- Al7C3N3 (space group P6_3mc), interstitial copper (Cu_{i}): r2SCAN binding energy for single-Cu insertion -2.50 eV, relaxation volume of one Cu interstitial 9.0 Å³, change in the cell's net magnetic moment due to a single copper interstitial 0.00 Bohr magnetons